With r2SCAN, we obtain for P in an interstitial position in Pt (platinum) [Fm-3m, cubic] (lowest-energy site, P coordinated by 6 Pt) (remark: run without spin, though r2SCAN would give the crystal moments) a shortest P-Pt distance of 2.20 Å and a distance of P from the nearest ideal Pt site of 1.97 Å.
With HSE06-D3(BJ) on r2SCAN+rVV10 geometries, we obtain for one P atom on free-standing monolayer h-BN with a six-atom pore (one ring) whose 6 edge atoms are each terminated by one H (remark: barely checked against measurements; a lower state that displaces an atom of the sheet isn't counted) a binding energy (at its deepest site, against the free atom, positive if bound) of 0.44 eV and an energy relative to an adatom on the pristine sheet (at its deepest site) of -0.27 eV.
Calculations on the reaction Si-O + H2 → Si-H + H-O of one molecule with one Si-O bond in vitreous Al2SiO5 (local geometry of one site picked for a low-energy final state: 1.61 Å bond from the attacked Si (4 O ligands) to the leaving O (bound to 1 Si and 1 Al, 113° apart)) with rev-vdW-DF2 on r2SCAN+rVV10 geometries (remark: barely checked against measurements; a learned potential made the glass; other bonds change too; probably about 0.2 eV too low, to judge by coupled cluster on molecules; the search is unsure in glasses with a metal; the highest of 2 saddles) yield a transition-state energy (relative to the free gas and the empty glass) of 1.59 eV and an activation barrier (from the molecule's lowest state beside the bond) of 1.75 eV.
Calculations on the aqueous conversion of [WO2(C3H3O4)2(OH)]⁻ (distorted octahedral, singlet, ligand bound by 3 carboxyl O, protonated at carboxyl O ×2) to [WO2(C3H2O4)(C3H3O4)]⁻ (octahedral, singlet, ligand bound by 4 carboxyl O, protonated at carboxyl O) (balanced by liquid water; ligand, in any protonation state: malonate) with ωB97M-V/SMD//B3LYP-D4 with no outer waters (remark: not checked against measurements) yield a standard Gibbs energy change at 25 °C of -4.2 kJ/mol.
With r2SCAN+rVV10//rev-vdW-DF2, we obtain for the reaction Rh(EtCp)(chd)(g) + 7/2 N2H4(g) → Rh(s) + C6H6(g) + 7 HCN(g) + 9 H2(g) (chd: 1,3-cyclohexadiene) (remark: this method missed its lab check, putting depositions too far uphill) an electronic reaction energy of 9.80 eV, a reaction free energy with each gas at 1 bar (200 °C) of -1.01 eV, a reaction free energy with each gas at 1 bar (300 °C) of -2.76 eV and a reaction free energy with each gas at 1 bar (400 °C) of -4.53 eV.
Calculations on an In atom (neighbours O at 2.08, 2.13, 2.17, 2.19, 2.42 and 2.44 Å; nearest metal In at 3.27 Å; 2.18 Å from the defect) at an O vacancy (charge +2; the missing O was bonded to 4 In; nearest metals In at 2.1 Å, In at 2.2 Å, In at 2.4 Å, In at 2.6 Å and In at 3.5 Å) in amorphous indium-gallium oxide (3:1 In:Ga) with HSE06 ΔSCF on r2SCAN geometries (remark: not checked against measurements; a learned potential made the glass; the structure isn't a minimum in HSE06; without the cell's charged background, about 0.2 eV higher per unit of positive charge) yield a core-level In 3d binding-energy shift (relative to its element's mean in the defect-free film) of 0.36 eV.
With PBE0-D3(BJ)//ωB97X-D3(BJ), we obtain for the gas-phase proton-transfer reaction TaF4I + HI → TaF3I2 + HF (remark: the same calculation in ωB97M-V missed its lab check on transition metals' reaction enthalpies) a reaction enthalpy at 298 K of 38.6 kJ/mol.
Calculations on SiH4 adsorbed on Co/Si-terminated CoSi(100) precovered with 3.2 Me-amd per nm² (1.56 nm² cell, Me-amd: N,N'-dimethylacetamidinate) with rev-vdW-DF2 (remark: it may split as it lands; the layer has a lower arrangement that the search missed) yield a net Bader charge on the adsorbate of -0.17 e, a work function change on adsorption of 0.20 eV and a highest harmonic wavenumber of the adsorbate of 2109 cm-1.
Calculations on K in an interstitial position in zinc blende gallium monophosphide (μ_i = μ_i(pure element) for every species) with HSE06 (remark: a lower state may be missing; not checked against measurements) yield a formation energy with Fermi level in mid gap of 3.86 eV, a most stable charge with Fermi level in mid gap of 1 e and a formation energy with Fermi level at valence band top (charge +1) of 2.73 eV.
Calculations on polar o-HfO2 with 6.25% of the cations replaced by Sn (coherent with the (111) plane of the polar phase at 0% biaxial strain, in its own most stable orientation, one SQS supercell (Hf30Sn2O64)) with r2SCAN+rVV10 yield a volume per cation site of 33.10 Å³ and a mean in-plane stress (positive if tensile) of -0.2 GPa.
Calculations on Ti on W's site in W [Pm-3n] (the lowest of the inequivalent sites) with r2SCAN (remark: not checked against measurements) yield a solution energy (against bulk Ti) of -0.45 eV.
With r2SCAN+rVV10, we obtain for Hf at the Cu(111)/bilayer graphene coincidence interface (1 solute per 0.66 nm², 12:13 surface-cell coincidence, twist 16.1°, graphene strain -1.5% and -1.5%) (remark: the same calculation in r2SCAN missed its lab check; an idealized interface, with no sites tried inside the graphene) a Rice-Wang change in the work of separation per solute atom (negative if embrittling) (solute on the Cu fracture surface) of 0.56 eV and a change in the work of separation per area (solute on the Cu fracture surface) of 0.14 J/m².
Calculations on Hf0.75Zr0.25O2:Al (Pca2₁, 6.25% cation-site substitution, 1.56% of O sites vacant for charge balance) (mechanically free, single Hf23Zr7Al2O63 SQS, monodomain, long axis as 1, polarization as 3, sign of P taken from the fluorite reference) with HSE06 (remark: not checked against measurements) yield a piezoelectric constant d33 of -1.3 pm/V, a piezoelectric constant d31 of -5.3 pm/V, a piezoelectric constant d32 of -1.6 pm/V, a piezoelectric constant d15 of -5.9 pm/V, a piezoelectric constant d24 of 10.1 pm/V and a piezoelectric constant d33,f of a clamped film (along c) of -2.99 pm/V.
Calculations on the band of the antisymmetric C-H stretch of CH2 bonded to C and Ga (mixed with the antisymmetric C-H stretch of CH3 bonded to C; one mode per cell) at the reacting site after the step O-H* + GaEt3 → O-GaEt2* + C2H6 on hydroxylated (-111) surface of monoclinic HfO2 with 2.3 terminal OH/nm² and 2.3 bridging OH/nm² (1.3 nm² surface cell) with PBEsol (remark: the product may have lower forms) yield a mean length of the stretching bonds of 1.106 Å.
Calculations on interstitially incorporated Ag in amorphous Ta2O5 (E_F = E_CBM − E_g/2) with PBEsol on r2SCAN geometries (remark: not checked against measurements; a learned potential made the glass) yield a most stable charge state of 1 e.
Calculations on C on Si's site near the interface of SiO2 on the polar faces of 4H-SiC (model 3) (1.6 Å into the 4H-SiC from interface 2, the C face, (000-1), of 4H-SiC against SiO2, at a site bonded to 4 C) with r2SCAN (remark: one site in one model; includes a wider rearrangement of the stack; the same calculation in HSE06 missed its lab check) yield an effective correlation energy U (charge -1) of -0.52 eV.
With r2SCAN-D4 on a saddle from the learned potential OrbMol-v2, we obtain for Ir(CH2CHCH2)(CO)3 + SiH4 → IrH(CH2CHCH2)(SiH3)(CO)3 (gas phase, oxidative addition) (remark: not checked against measurements; DFT didn't confirm this saddle) a transition-state electronic energy relative to the separated reactants (singlet path) of 40.7 kJ/mol.
With r2SCAN, we obtain for an extra Mg atom in amorphous Ni50Zr50 (relaxed from the largest voids, mean over sites) (remark: not checked against measurements; a learned potential made the glass) a solution energy (against bulk Mg) of 0.59 eV and a solution energy at the easiest hop's saddle (against bulk Mg) of 1.77 eV.
Calculations on an O atom (neighbours Zn at 1.91 Å (which has 3 O), Zn at 2.06 Å (4 O), In at 2.11 Å (6 O), In at 2.17 Å (6 O); 3.09 Å from the defect) at an O vacancy with one H 2.8 Å away (charge 0; as H on metal; the missing O was bonded to 1 Ga and 3 Zn; the metals nearest to the vacant site are Zn at 1.9 Å, In at 2.2 Å, Zn at 2.6 Å, Zn at 2.7 Å and Zn at 3.1 Å) in InGaZnO4 (amorphous, quench rate = 3 K/ps) with r2SCAN (remark: not checked against measurements; a learned potential made the glass; it may ionize in a larger cell; this form is never the stable one in HSE06) yield an isotropic ¹⁷O hyperfine coupling of -49.0 MHz, a principal ¹⁷O hyperfine value (smallest in size) of -42.1 MHz, a principal ¹⁷O hyperfine value (middle in size) of -42.3 MHz and a principal ¹⁷O hyperfine value (largest in size) of -62.7 MHz.
With r2SCAN-D4//ωB97X-D3(BJ), we obtain for the gas-phase reaction of ScBr3 with (CH3)3CNH2 to form Sc((CH3)3CNH)Br2 by proton transfer and HBr elimination (remark: the same calculation in ωB97M-V missed its lab check on transition metals' reaction enthalpies) a reaction enthalpy at 298 K of 82.9 kJ/mol.
Calculations on the surface reaction CH3Cl* → CH3* + Cl* over θ-CuAl2(101) (Al/Cu termination) with rev-vdW-DF2 yield a C-Cl distance in the transition state (breaking bond) of 2.18 Å, a magnitude of the transition state's imaginary frequency (rigid slab) of 391 cm-1, a net Bader charge on the adsorbate in the transition state of -0.41 e and a zero-point correction to the forward barrier of -0.06 eV.
Calculations on an O atom (bonded to 2 In and 1 Ga at 1.86 to 2.08 Å) in amorphous 4:1:1 indium-gallium-zinc oxide (undefected host, quenched structure no. 6) with LAK on r2SCAN geometries (remark: such values missed their lab check; a learned potential made the glass) yield a quadrupole coupling C_Q of ¹⁷O of 5.16 MHz.
With rev-vdW-DF2, we obtain for the reaction Al(Me-amd)(CH3)* → Al(CH3)* + Me-amd* on Al/Cu-terminated η2-CuAl(001) (axes b < c < a) (Me-amd: N,N'-dimethylacetamidinate) (remark: this method missed its lab check; the saddle has no imaginary mode on a rigid slab) an activation barrier from the adsorbed reactant of 1.02 eV.
With LDA on r2SCAN+rVV10 geometries, we obtain for the Pt(111)/wz-Al0.67Sc0.33N(0001)/Pt(111) heterostructure under short-circuit conditions (8 cation planes thick, ordered alloy with zigzag chains of the rarer cation, fcc Pt strained to fit the film, abrupt single-domain model, with Ti in place of the metal of the electrode's first plane at its top interface, at the bottom electrode) (remark: the same calculation in r2SCAN+rVV10 missed its lab check; an electrode reconstructed; includes any change in the interface's bonding) a change in the electron barrier on polarization switching (pointing away from the electrode minus toward it) of -0.52 eV.
With HSE06, we obtain for substitutional Fe on the Ga site complexed with substitutional Mg on the Ga site in wurtzite gallium mononitride [P6_3mc, hexagonal] (energetically preferred configuration in each charge state) (remark: not checked against measurements) a relaxation volume (charge -1, Fermi level at the valence band top) of 3.9 Å³, a relaxation volume (charge -1, Fermi level at the conduction band bottom) of -2.2 Å³, a slope of the formation energy with tensile biaxial strain in the (001) plane (charge -1, Fermi level at the valence band top) of -72 meV/% and a slope of the formation energy with tensile strain under uniaxial stress along [100] (charge -1, Fermi level at the valence band top) of -24 meV/%.
Calculations on a Ga atom (bonded to 5 O; 2.99 Å from the defect) at an O vacancy (charge +2; the missing O was bonded to 2 In and 1 Zn; nearest metals In at 2.3 Å, In at 2.5 Å, Zn at 2.8 Å, Ga at 2.9 Å and Ga at 3.0 Å) in amorphous 2:1:3 indium-gallium-zinc oxide with LAK on r2SCAN geometries (remark: such values missed their lab check; a learned potential made the glass) yield a quadrupole coupling C_Q of ⁷¹Ga of -14.1 MHz.
With PBEsol on r2SCAN+rVV10 geometries, we obtain for rutile-type TiO2 with 1 Ga and 1 V substituted on the Ti sublattice per 16-formula-unit cell (most stable configuration found, cell and ions fully relaxed, Cm symmetry, ideal rutile axes (a ≤ b)) (remark: not checked against measurements) a mean Born effective charge of Ti along a of 5.99 e, a mean Born effective charge of Ti along b of 5.99 e, a mean Born effective charge of Ti along c of 7.37 e, a mean Born effective charge of V along a of 6.99 e, a mean Born effective charge of V along b of 6.99 e and a mean Born effective charge of V along c of 6.41 e.
With optB86b-vdW on r2SCAN geometries, we obtain for vacancy-assisted Ru migration in RhAl (rhodium aluminide) [Pm-3m, cubic] (at a Rh lattice site with a paired Rh vacancy, rich limits bounded by the pure elements or by spontaneously forming vacancies, no competing compounds included) (remark: the same calculation in r2SCAN missed its lab check; diffusion in real samples may be far faster) an activation energy of diffusion with equilibrium vacancies (Rh-rich) of 5.66 eV and an activation energy of diffusion with equilibrium vacancies (Al-rich) of 3.93 eV.
Calculations on the etch step (*Ge)2(*GeH)Ge(OH) + HF(g) + HF(g) → (*Ge)(*GeH)GeF(OH) + *GeH + HF(g) (HF breaking the Ge-Ge back bond, with a second HF as the proton's relay) on slab of Ge(100)-(2×1) with one OH and one H bonded to every dimer, OH lining one side of the row and H the other (at the Ge that loses its 2.44 Å bond, starting from O at 1.80 Å and Ge at 2.44, 2.45, 2.52 Å, 1.28 nm² surface cell) with transition-state theory on rev-vdW-DF2//r2SCAN+rVV10 (remark: r2SCAN+rVV10 missed its lab check on barriers; the relay never takes the proton) yield a log10 of the rate constant of crossing the barrier in s⁻¹ (from the adsorbed state, 25 °C) of -15.5, a log10 of the rate constant of crossing the barrier in s⁻¹ (from the adsorbed state, 250 °C) of -2.9 and a log10 of the rate constant of crossing the barrier in s⁻¹ (from the adsorbed state, 600 °C) of 3.9.
With PBEsol, we obtain for the band of the symmetric N-H stretch of hydrogen-bonded NH2 bonded to Si (one mode per cell) at the reacting site after the step N-H* + RuCp2 → N-Ru(C5H5)* + CpH on β-Si3N4(0001) with 6.0 NH2 and 6.0 NH per nm² (1.5 nm² cell) (remark: not checked against measurements; the product may have lower forms; rough, from few k-points) an infrared intensity (per cell, summed over both in-plane directions) of 19 km/mol.
With r2SCAN+rVV10, we obtain for O2 adsorbed on hydroxylated α-Al2O3(1-102), with 4.1 terminal OH and 4.1 bridging OH per nm² (coverage 0.82 per nm², intact) a net Bader charge on the adsorbate of -0.06 e, a vacuum level shift on adsorption of -0.12 eV and a magnitude of the adsorbate's Hirshfeld spin moment of 1.91 μB.
Calculations on the aqueous cleavage of the Si-N bond of SiCl(OH)2-NHSiH3 (a cluster model of nitride with leftover Cl) by HO2⁻ (keeping its O-O bond) (associative pathway, 3 additional explicit waters, etchant concentration 1 mol/L) with ωB97M-V/C-PCM//B3LYP-D4 (remark: this method missed its lab check) yield a Gibbs energy of the reactant complex relative to the separated reactants (25 °C) of -33.8 kJ/mol, a Gibbs energy of the first transition state relative to the separated reactants (Si-O forms, 25 °C) of 8.8 kJ/mol, a Gibbs energy of the first intermediate relative to the separated reactants (adduct, 25 °C) of -49.7 kJ/mol, a Gibbs energy of the second transition state relative to the separated reactants (H transfer, 25 °C) of 14.9 kJ/mol, a Gibbs energy of the second intermediate relative to the separated reactants (adduct, 25 °C) of -3.6 kJ/mol and a Gibbs energy of the third transition state relative to the separated reactants (H transfer, 25 °C) of 17.9 kJ/mol.